FeIr(BO3)2 (R-3, No. 148) by r2SCAN+U => net moment 0.00 μB per atom
FeCrV2O8 (Pmma, No. 51) by r2SCAN+U => energy of formation -2.22 eV per atom
ScNiP (Pnma, No. 62) by DFT-PBE => volume 14.0 Å³ per atom
Ca2MgTeO6 (P21/c) by DFT-PBE => computed least direct gap 3.19 eV
Cs2HgPtF6 (Fm-3m, No. 225) by DFT (r2SCAN) => computed least direct gap 2.10 eV
Li4Sr (I4/mmm, No. 139) by DFT (r2SCAN) => density 1.33 g/cm³, energy above competing phases 44 meV/atom, cohesive energy 1.58 eV/atom, states at Fermi level 0.57 per eV per atom
Ni2BeSi2 (I4/mmm, No. 139) by DFT (r2SCAN) => volume 10.9 Å³ per atom
BaPdS2 (Cmcm) by DFT-PBE => volume 26.2 Å³ per atom